Calculated properties

HfTe (I41md) by SCAN => formation energy -0.68 eV atom⁻¹
Be2Al2Si2P3N3 (P1) by DFT (PBEsol) => formation energy -0.65 eV atom⁻¹
CdAl2Te4 (P-42m) by revTPSS (remark: doubtful: it includes the strain energy of another functional's geometry) => formation energy -0.40 eV atom⁻¹
Ca3MgO (Pm-3m) by MS0 => formation energy -1.19 eV atom⁻¹
TiCrRu4Ir2 (Cmmm) by revTPSS (remark: doubtful: it includes the strain energy of another functional's geometry) => formation energy -0.20 eV atom⁻¹
In8PAs7 (R3m) by AM05 (remark: doubtful: it includes the strain energy of another functional's geometry) => formation energy -0.21 eV atom⁻¹
La3In2Ga (P-3m1) by r2SCAN+D3(BJ) => formation energy -0.63 eV atom⁻¹
HfNbTi2C4 (P2/m) by rSCAN (remark: doubtful: it includes the strain energy of another functional's geometry) => formation energy -0.97 eV atom⁻¹
Ni6AgSb (P-6m2) by r2SCAN meta-GGA => formation energy 0.07 eV atom⁻¹
Ag2GeS3 (Cc) by r2SCAN+SOC => formation energy -0.31 eV atom⁻¹ [measured: Ag2GeS3 (Cmc21): formation enthalpy = -198 kJ/mol (298 K, EMF)]
Mg2Cd2Zn2SeS5 (P1) by r2SCAN meta-GGA => formation energy -1.13 eV atom⁻¹
TiTaRe2Mo4 (R-3m) by rVV10 (remark: doubtful: it includes the strain energy of another functional's geometry) => formation energy -0.15 eV atom⁻¹